formula  space group  method  principal EFG component Vzz at the Ba site [×10²¹ V/m²]  EFG asymmetry parameter η at the Ba site  Ba quadrupolar coupling constant CQ (absolute value) [MHz]  maximum barium nuclear quadrupole resonance (NQR) frequency [MHz]  principal EFG component Vzz at the Zn site [×10²¹ V/m²]  EFG asymmetry parameter η at the Zn site
BaSr3Zn4  P4/mmm  r2SCAN  1.15  0.00  6.55  3.27  -0.85  0.91